Calculated properties

w-AlN, oxygen-magnesium pair (ON–MgAl), energetically preferred configuration in each charge state
functional: HSE06
remark: not checked against measurements
change in defect formation energy at -1.5% volumetric strain under hydrostatic deformation, charge state +1, Fermi level at the VBM: 76 meV
change in defect formation energy at +1.5% volumetric strain under hydrostatic deformation, charge state +1, Fermi level at the VBM: -77 meV
E_form(ε_biax = -2%) − E_form(ε_biax = 0), (001) plane, q = +1, EF = EV: 104 meV
E_form(ε_biax = +2%) − E_form(ε_biax = 0), (001) plane, q = +1, EF = EV: -124 meV
change in defect formation energy at -1% strain under uniaxial stress along [100] for charge state +1, most favorable orientation, Fermi level at the VBM: 11 meV
change in defect formation energy at +1% strain under uniaxial stress along [100] for charge state +1, most favorable orientation, Fermi level at the VBM: -21 meV